Simulation summary

formula & system & theory & calculated width of the largest electronic gap close to E$_{F}$ [eV] & calculated energy gap between occupied and unoccupied states [eV] \\
\hline
SiAs & neutral Si vacancy defect (Vac$_{\mathrm{Si}}$) (site 3 of 3) in a sheet, 36-atom supercell & HSE & 0.958 & 0.884 \\